Within r²SCAN+D3(BJ), a two-dimensional crystal of β-gallium(II) sulfide (4-layer stack) is found to have an ionization energy of 6.0 eV. In experiments on GaS (P63/mmc), the ionisation energy is 6.5 eV.
Within DFT (PBEsol), the (110) surface of MoFeCuMg [P4mm] (5.6 Å film) is found to have a work function of 4.1 eV.
Within DFT (PBE), SnSiO4 [P2] is found to have a volume of 16 Å³ per atom.
an ordered Si0.5Sn0.5(100) slab [Pmma, #51] (12.4-Å-thick slab passivated with hydrogen) was studied in HSE06 hybrid DFT, where its computed band gap equals 1.4 eV.
A two-dimensional crystal of Mg3CuCl8 [P2/m, #10] (1L) was studied in PBE+D3(BJ), where its formation energy equals -1.6 eV per atom.
The (100) surface of NaBiS2 [Fdd2] (4.1 Å film) was studied in DFT (PBE), where its electron affinity equals 2.8 eV.
Within DFT (PBEsol), a neutral vacant silicon site (VSi) in low quartz (silica) (calculated in a cell of 27 atoms) is found to have a net spin moment of the cell of 4 μB and a largest spin moment on one atom of 0.829 μB.
a W2Mo(010) slab [Fmmm, #69] (4.5 Å thick layer) was studied in DFT-LDA, where its density of states within about 0.2 eV of the Fermi level equals 0.911 states/eV per atom.
Within LAK, Mo3Al3SiGe2 [C2, #5] (remark: doubtful: it includes the strain energy of another functional's geometry) is found to have an energy of mixing from MoAlGe and MoAlSi in the P3212 structure of 3.235 meV/atom.
A gallium substitutional on silicon (GaSi) (site 1 of 7) in ordered Sn0.125Si0.875 [Cm, #8] (dopant: Ga, 3.57%) was studied in DFT (PBEsol), where its computed gap between filled and empty levels equals 0.000 eV.
Within MACE-MPA-0 (machine-learned potential), a neutral Sc vacancy (site 2 of 2) in YGaSc4N6 [P2/m] (24-atom cell, from the pure elements) is found to have a formation energy of 8.2 eV.
Within DFT (PBEsol), an arsenic substitutional on oxygen (AsO) (site 2 of 3) in TiSi3O8 [Immm, #71] (substituted fraction x = 1/24) is found to have a net spin moment of the cell of 1 μB and a largest spin moment on one atom of 0.282 μB.
HfAl [P4/mmm, #123] was studied in LAK, where its density of states within about 0.4 eV of the Fermi level equals 0.627 states/eV per atom.
Within HSE06@PBE, a film with its surfaces parallel to the (110) planes of BN (boron nitride) (≈8-Å-thick layer) is found to have a computed smallest direct gap of 4.622 eV.
A two-dimensional crystal of BiTaS4 [Cm, #8] (1L) was studied in PET-MAD-S 1.6 (machine-learned potential) (remark: doubtful: it includes the strain energy of another functional's geometry), where its formation energy equals -0.6 eV per atom.
Within optB86b-vdW, a FeNiSe2(11-20) slab [P-3m1, #164] (5.4 Å thick layer) (remark: doubtful) is found to have a density of states within about 0.2 eV of the Fermi level of 1.175 states/eV per atom.